Calculated properties

crystal	symmetry	system	experimental value	functional	result
anti-rutile Ti2N	-	-	-	DFT (r2SCAN)	magnetic moment 0.00 μB/atom
Ag1 Na1 O4 Sc2	R-3m	-	-	DFT (r2SCAN)	formation energy -2.75 eV/atom
Th2H(NH2)N2	Cm	-	-	r2SCAN+rVV10	density 8.30 g/cm³; cohesive energy 5.47 eV/atom
Ir1 Sr2	Fm-3m	-	-	DFT-PBE	formation energy -0.07 eV/atom
Br2 Se2 Ta1	P-1	-	-	r2SCAN+rVV10	magnetic moment 0.00 μB/atom
Ni2Pt3Be3	P4/mmm	(001) surface, no spin	-	DFT-PBE	surface energy 1.65 J/m2
I1 Li3 Te1	P-3m1	-	-	r2SCAN+rVV10	magnetic moment 0.00 μB/atom
fluorite-type SrBr2	-	-	-	PBEsol, at the excited state's structure	depth of Ce³⁺'s 5d level below the conduction band 1.77 eV
Cl6 Er1 Na3	P-31c	-	-	r2SCAN+rVV10	density 2.93 g/cm³; energy above competing phases 5 meV/atom
Au10 Ba5 Rb3 Sn2	R-3m	-	-	DFT-PBE	density 7.17 g/cm³; energy above competing phases 18 meV/atom; cohesive energy 3.04 eV/atom; states at Fermi level 0.56 per eV per atom
Al1 La2 O6 Sc1	R-3	-	-	DFT (r2SCAN)	magnetic moment 0.00 μB/atom
O2 Sc2 Se1	P-3m1	-	-	an optimally tuned hybrid (PBE-based)	tuned share of exact exchange at short range 31.9 %; spread of the Wannier function that it's tuned on 2.41 Å²
PbSi2O6	P-31m	-	-	DFT (r2SCAN)	volume 9.7 Å³/atom
Ga1 Ir1 La1 Si1 Sn1	P4/nmm	(100) surface	-	DFT (r2SCAN)	surface energy 0.96 J/m2
Ge: germanium with 1 F and 1 Ge added, in charge state +1, structure c085a9	-	-	-	PBEsol	energy from the start 0.37 eV
LiBeAs	P4/nmm	-	density 3.41 g/cm³ (ZrSiS type, single crystal)	r2SCAN+rVV10	density 3.52 g/cm³; energy above competing phases -122 meV/atom; cohesive energy 3.43 eV/atom
GaAs containing 10^18.2 Zn atoms/cm³, grown at 400 °C and anion richness 0.6 (0 = anion-poor, 1 = anion-rich)	-	-	-	HSE (33% exact exchange) defect energies in mass action	log10 of the holes per cm³ 18.14; supersaturation -0.207 eV
Os1 Ta2	I4/mmm	(103) surface	-	DFT (r2SCAN)	work function 4.61 eV
As2 Na2 Pd1	Cmcm	-	-	hybrid DFT (HSE06)	calculated band gap 0.81 eV
Li1 Se2 V1	P6_3/mmc	spin-paired calculation	-	r2SCAN+rVV10	density 5.37 g/cm³; cohesive energy 4.06 eV/atom
B2 Ba1 Rh2	Fddd	(101) surface	-	DFT (r2SCAN)	surface energy 1.06 J/m2
Mg-based ZIF bearing F at ring positions 2, 4 and 5	-	-	-	the DFT code (rVV10)	refractive index 1.259; static permittivity 1.88; density 1.03 g/cm³
Ca1 H1 O4 P1	P-1	-	-	DFT (r2SCAN)	magnetic moment 0.00 μB/atom
B4 Sc1 W1	Immm	-	-	DFT (r2SCAN)	density 8.32 g/cm³; energy above competing phases 60 meV/atom; cohesive energy 6.78 eV/atom; states at Fermi level 0.27 per eV per atom